According to HSE06 ΔSCF on r2SCAN+rVV10 geometries, a C atom (bonded to 3 H and C; one of 2 alike) of intact adsorbed iPrOH on amorphous HfO2 surface at a coverage of 6.7 F atoms per nm² (surface coverage 0.84 nm⁻²) (remark: not checked against measurements; one small patch, and a learned potential made the glass; the surface is metastable, as it has a lower form; a bond of the surface opens) has a C 1s chemical shift with respect to C bonded to 3 H and C in isopropyl alcohol vapor, averaged over 2 atoms of 0.21 eV. According to PBEsol ΔSCF on r2SCAN+rVV10 geometries, a C atom (in C3H11HfO3Si; bonded to 3 H and Si; one of 3 alike) of the adsorbed product of the step Hf-O-H* + SiMe3(NMe2) → Hf-O-SiMe3* + HNMe2 (earlier: HfCl4 binds at O-H and loses Cl as HCl, then H2O replaces the grafted group's Cl with OH, releasing HCl (three times)) on α-cristobalite SiO2(101) with 4.9 single silanols per nm² (coverage 0.61 per nm²) (remark: not checked against measurements; the product may have lower forms) has a ΔEB(C 1s) relative to C bound to one Si and 3 H in gaseous (CH3)3SiN(CH3)2 of -0.03 eV.